When monoclinic NbW₃S₇Se (space group No. 6) (under biaxial strain of -2% in the (001) plane) is calculated with r2SCAN+rVV10 (remark: doubtful: the average over energy may be far from the value at the Fermi level itself, and can even change the other way), the density of states within about 0.4 eV of the Fermi level is 0.230 states/eV per atom. We ran DFT-PBEsol on cubic Zr₃GeO₈ (space group No. 215) and found that its mean electron effective mass is 2.05 m_e.